ordered YSc0.5In0.5N2 (R3m, #160) was studied in PET-MAD-S 1.6+D3(BJ) (machine-learned potential), where its G_Hill equals 108.8 GPa, its isotropic Young's modulus in the Voigt–Reuss–Hill (VRH) scheme equals 269.1 GPa, its c11 equals 331.4 GPa, its c12 equals 97.00 GPa, its c13 equals 83.46 GPa and its c33 equals 341.2 GPa.

ordered In0.5Al0.5As0.5Sb0.5 (Pmm2, #25) was studied in PBE+D4, where its G_Hill equals 27.39 GPa and its isotropic Young's modulus in the Voigt–Reuss–Hill (VRH) scheme equals 70.28 GPa.

Within PBE, SnSiGe2 (P-4m2) is found to have a G_Hill of 39.03 GPa, an isotropic Young's modulus in the Voigt–Reuss–Hill (VRH) scheme of 94.93 GPa, a c11 of 111.7 GPa, a c12 of 20.66 GPa, a c13 of 35.31 GPa and a c33 of 95.59 GPa.

Within PET-OMat-S (machine-learned potential), SbFeO3 (R3m, #160) is found to have a G_Hill of 22.21 GPa, an isotropic Young's modulus in the Voigt–Reuss–Hill (VRH) scheme of 60.69 GPa, a c11 of 172.6 GPa, a c12 of 82.17 GPa, a c13 of 21.82 GPa and a c33 of 117.1 GPa.